Calculated properties

| Crystal | System | Functional | Remark | Result |
|---|---|---|---|---|
| Ge(111)–Cl (one Cl per surface Ge) after uptake of 0.8 O per nm² | reaction 1/2 O2(g) → O(surface), 1.25 nm² supercell | rev-vdW-DF2//r2SCAN+rVV10 | r2SCAN+rVV10 missed its lab check on metals; a rebuilt layer, which a real surface needn't reach | mean ΔE_rxn from zero up to this coverage -1.40 eV |
| initially bare In0.5Ga0.5As(110), after adsorbing 2.7 Cl per nm² | reaction Cl(g) → Cl(surface), 1.46 nm² cell | rev-vdW-DF2//r2SCAN+rVV10 | r2SCAN+rVV10 missed its lab check on metals; a rebuilt layer, which a real surface needn't reach; the alloy is an ordered stand-in | mean ΔE_rxn from zero up to this coverage -3.24 eV |
| initially bare Ag(111), after adsorbing 20.8 F per nm² | reaction 1/2 F2(g) → F(surface), 0.86 nm² cell | RPBE//r2SCAN+rVV10 | r2SCAN+rVV10 missed its lab check; a rebuilt layer, which a real surface needn't reach | mean ΔE_rxn from zero up to this coverage -1.89 eV; ΔE_r averaged over the coverage interval starting at 13.9 nm⁻² and ending at this coverage -1.74 eV |
| β-Si3N4(10-10) with 4.5 NH2 and 4.5 NH per nm², in which Cl has replaced 3.0 NH2 per nm² | reaction NH2(surface) + HCl(g) → Cl(surface) + NH3(g), 1.32 nm² supercell | rev-vdW-DF2//r2SCAN+rVV10 | not checked against measurements | mean ΔE_rxn from zero up to this coverage -0.22 eV; ΔE_r averaged over the coverage interval starting at 1.5 nm⁻² and ending at this coverage -0.16 eV |